Simulation summary

With HSE06 hybrid DFT, we obtain for manganese iron oxide (Mn3Fe2O8) [C2/m] a calculated electronic band gap of 1.01 eV. With r2SCAN+rVV10, we obtain for PtAu3Bi6 intermetallic [P2_1/c] a calculated electronic band gap of 0.00 eV.